Formula, Functional, Remark, Shortest distance to an N atom at the transition state of the lowest-barrier hop [Å], "Transition-state height above the clean surface's topmost atom, for the lowest-barrier hop [Å]", QTAIM (Bader) charge at the saddle point of the lowest-barrier hop [e], Unsigned Hirshfeld spin moment of the adatom in the transition state for the easiest hop [Bohr magnetons]
isolated Cr adatom on the bare GaN(10-10) surface, r²SCAN+rVV10, a lower site may have been missed, 1.89, 1.69, 0.62, 4.26